compound, space group, system, theory, remark, result
SnHgSe₂, "P6̄m2, No. 187", -, PBE+D3(BJ), doubtful, D(E) averaged from about 0.2 eV below to about 0.2 eV above E_F 0.058 states/eV per atom
HfNbO₄, "P4̄m2, No. 115", -, LAK, -, D(E) averaged from about 0.2 eV below to about 0.2 eV above E_F 0.681 states/eV per atom
ordered Cd₀.₂₅Zn₀.₇₅, "Pmm2, No. 25", -, RPBE, -, D(E) averaged from about 0.2 eV below to about 0.2 eV above E_F 0.266 states/eV per atom; mean Fermi speed 10.97 10⁵ m/s
shandite-type Ni₃Pb₂Se₂, -, "ε_biax = +1.5% in the (101̄0) plane, all other strains zero", DFT (PBE), -, D(E) averaged from about 0.2 eV below to about 0.2 eV above E_F 0.543 states/eV per atom; elastic strain energy 3.336 meV atom⁻¹; avg. in-plane stress (+ = tension) 1.730 GPa
TaNb₂N₃, "P6̄m2, No. 187", -, revTPSS, -, D(E) averaged from about 0.2 eV below to about 0.2 eV above E_F 0.090 states/eV per atom
NiO, -, "sheet, -1.5% biaxial strain in its plane", DFT (PBE), -, D(E) averaged from about 0.2 eV below to about 0.2 eV above E_F 0.707 states/eV per atom; spin polarization near the Fermi level -33.22 %; max. atomic spin moment m_s 0.814 Bohr magnetons
ordered Ba₀.₅Ca₀.₅PdSi, "Pmm2, No. 25", -, RPBE, -, D(E) averaged from about 0.2 eV below to about 0.2 eV above E_F 0.802 states/eV per atom
CaCuP, "P6₃/mmc, No. 194", "ε_biax = +1% in the (0001) plane, all other strains zero", DFT (PBEsol), -, D(E) averaged from about 0.2 eV below to about 0.2 eV above E_F 0.147 states/eV per atom; elastic strain energy 2.492 meV atom⁻¹
B11 TiAg, -, -, DFT (r2SCAN), -, D(E) averaged from about 0.2 eV below to about 0.2 eV above E_F 0.397 states/eV per atom; mean Fermi speed 4.577 10⁵ m/s
SnCdTe₂, -, freestanding sheet, DFT (PBE), -, D(E) averaged from about 0.2 eV below to about 0.2 eV above E_F 0.359 states/eV per atom
TiTaSiGe, "Pmmm, No. 47", -, DFT (PBEsol), -, D(E) averaged from about 0.2 eV below to about 0.2 eV above E_F 0.480 states/eV per atom
CaNi₅, "P6/mmm, No. 191", -, DFT (PBEsol), -, D(E) averaged from about 0.2 eV below to about 0.2 eV above E_F 1.202 states/eV per atom; spin polarization near the Fermi level -43.45 %; max. atomic spin moment m_s 0.501 Bohr magnetons
MoGeSi, I4mm, -2.4% biaxial strain in the (110) plane, DFT (PBE), doubtful, D(E) averaged from about 0.2 eV below to about 0.2 eV above E_F 0.093 states/eV per atom
ordered InTe₀.₅S₀.₅, "R3̄m, No. 166", under 1 GPa pressure, WC, -, D(E) averaged from about 0.2 eV below to about 0.2 eV above E_F 0.461 states/eV per atom; mean Fermi speed 7.639 10⁵ m/s
CuIn₄AuSn₄, "C2, No. 5", -, revPBE, -, D(E) averaged from about 0.2 eV below to about 0.2 eV above E_F 0.403 states/eV per atom
BeTiCTe, "R3m, No. 160", -, rev-vdW-DF2, -, D(E) averaged from about 0.2 eV below to about 0.2 eV above E_F 0.689 states/eV per atom; mean Fermi speed 3.226 10⁵ m/s